First-principles data

The reaction P-O + H2S → P-SH + H-O of one molecule with one P-O bond in PSG with a 1:8 P:Si atomic ratio (modeled as Si₃₂P₄O₇₄) (in the reaction product of one representative 1.56 Å bond between the attacked P, bound to 4 O, and the leaving O, bridging 1 P and 1 Si at 153°) was studied in r2SCAN+rVV10 (remark: the glass is a bond-switching model), where its distance of the departing oxygen atom from the attacked phosphorus atom equals 3.12 Å, its r(P_attacked–S_molecule) equals 2.05 Å, its separation of the migrating hydrogen from the molecule-derived sulfur equals 4.08 Å and its d(O_leaving–H_transferred) equals 0.99 Å.